First-principles data

cubic InGa$_3$As$_4$ (#215) by r2SCAN+rVV10 → formation energy -0.40 eV atom⁻¹
Cu2HgSiTe3Se (Cm) by r2SCAN+rVV10 → mass density 6.49 g/cm³, decomposition energy ΔE$_d$ (compound minus competing phases) 23 meV per atom, cohesion energy 3.18 eV atom⁻¹
monoclinic Lu$_{12}$NbSb$_3$O$_{28}$ (#12), (30$\bar{1}$) surface by r2SCAN → valence band maximum below the vacuum level 6.23 eV
Sr3CaN2I2 (Cm), start: r²SCAN by G0W0@r2SCAN → smallest direct quasiparticle gap from G0W0 on top of r2SCAN 3.22 eV, ΔE$_g$ (direct minus fundamental, G0W0 from r²SCAN) 0.07 eV
orthorhombic PbBi$_{16}$Mg$_7$O$_{48}$ (#69), (011) surface by r2SCAN → specific surface energy 1.15 J/m^2
Ca2Mn2As2O (C2/m), (001) surface by r2SCAN → specific surface energy 0.62 J/m^2
monoclinic Pd$_4$Cu$_3$ (#12), (20$\bar{1}$) surface by r2SCAN → specific surface energy 1.60 J/m^2
monoclinic Pb$_{15}$FeS$_{48}$ (#8) by r2SCAN+rVV10 → mass density 4.74 g/cm³, decomposition energy ΔE$_d$ (compound minus competing phases) 99 meV per atom, cohesion energy 3.35 eV atom⁻¹
monoclinic MnPdTe$_4$ (#12) by r2SCAN+rVV10 → formation energy -0.35 eV atom⁻¹
HoCuTeS (P3m1) by r2SCAN+rVV10 → atomic volume 23.8 Å3/atom
orthorhombic HfCrSi (#62) by r2SCAN → mass density 9.04 g/cm³, decomposition energy ΔE$_d$ (compound minus competing phases) -27 meV per atom, cohesion energy 5.44 eV atom⁻¹, N(E$_F$) 0.53 per eV per atom
YZr4N4 (C2/m), (201) surface by r2SCAN → specific surface energy 1.56 J/m^2
hexagonal Zr$_4$AlC$_3$ (#194), Au in dilute solid solution by r2SCAN → E$_{sol}$(Au_Al) -0.34 eV, Al-site substitutional solution enthalpy of Au at solute saturation 0.69 eV, Au_Al defect relaxation volume ΔV$_{rel}$ -0.5 Å3
orthorhombic Ba$_3$Pd$_2$As$_3$ (#63) by HSE06 → calculated bandgap 0.00 eV
trigonal Ta$_3$TeI$_3$Br$_4$ (#156) by rev-vdW-DF2 → magnetic moment per atom 0.00 μB/atom
sodalite-type Ca$_4$Al$_6$O$_{13}$, (110) surface, atoms: as cut by DD-RSH-CAM, as a correction to r2SCAN (remark: a learned potential puts a cut that couldn't be used 0.45 J/m² lower) → ionization energy (IE) calculated with the DD-RSH-CAM hybrid functional 9.08 eV, depth of the DD-RSH-CAM conduction band minimum below the vacuum level 1.10 eV
rhombohedral LiSnCl$_3$ (#148) by r2SCAN+rVV10 → E$_{ST}$ (hole) 1.154 eV, hole polaron level above the VBM 2.59 eV
orthorhombic Y$_3$O$_4$Br (#63) by HSE06 → calculated E$_g$^dir 5.82 eV, calculated band gap with SOC 5.81 eV, mass density 4.95 g/cm³, decomposition energy ΔE$_d$ (compound minus competing phases) 0 meV per atom
cubic Ti$_3$Zn$_2$N (#213) by r2SCAN → shear modulus μ 107 GPa, tensile modulus 260 GPa
orthorhombic ZrPtGa (#62), (101) surface by r2SCAN → specific surface energy 1.60 J/m^2
monoclinic PbZn$_{11}$Mo$_{12}$O$_{48}$ (#5) by r2SCANh → calculated band gap with SOC 2.30 eV, mass density 5.89 g/cm³, decomposition energy ΔE$_d$ (compound minus competing phases) 26 meV per atom
tetragonal Ti$_2$CrB$_2$ (#127) by r2SCAN → shear modulus μ 180 GPa, tensile modulus 420 GPa
Lu2TiO5 (Ama2) by r2SCAN → formation energy -3.63 eV atom⁻¹
tetragonal CaPd$_5$Ge$_2$ (#139) by r2SCAN → formation energy -0.48 eV atom⁻¹